Compound	Case	Theory	Remark	Result
the gas-phase dissociative electron attachment e⁻ + Ru(MeCp)(NH2) → Ru(NH2) + MeCp⁻	-	r2SCAN-D4//ωB97X-D3(BJ)	not checked against measurements	thermochemical threshold at 0 K 2.89 eV
bare Mo(110)	S atom (bonded to 4 Mo of the surface) of reacted COS (split into CO (on Mo) and S (on Mo)), coverage 0.89 per nm²	RPBE ΔSCF on r2SCAN+rVV10 geometries	its lab check passed, but had no case like this; other products may be lower	Fermi-referenced S 2p3/2 XPS binding energy calibrated to a single measured peak 161.70 eV
bare ruthenium(0001)	reaction [C7H5O]* + Hf(NMe2)4 → NMe2* + [C7H5O]Hf(NMe2)3* (Hf(NMe2)4 = tetrakis(dimethylamido)hafnium) at a full inhibitor layer of benzaldehyde (bound by benzaldehyde → C7H5O* + ½ H2; 2.5 per nm²), A = 1.57 nm², P = 10 Pa	transition-state theory on optB88-vdW//r2SCAN+rVV10	not checked against measurements; from a constrained structure, not a true saddle; the final products' energy is unknown; with estimated vibrations	log₁₀ of the net reaction rate per surface site (s⁻¹) at 150 °C, side reactions ignored -21.3; log₁₀ of the net reaction rate per surface site (s⁻¹) at 250 °C, side reactions ignored -18.5; log₁₀ of the net reaction rate per surface site (s⁻¹) at 350 °C, side reactions ignored -16.6
β-Si3N4(0001) with 6.0 NH2 and 6.0 NH per nm²	band of the Si-N stretch of NH2 bonded to Si (mixed with the motion of the slab's own bonds; one mode per cell) at the reacting site before the step N-H* + SiMe3Cl → N-SiMe2Cl* + CH4, 1.5 nm² cell	r2SCAN+rVV10	not checked against measurements	infrared band strength per cell for out-of-plane polarisation 23 km/mol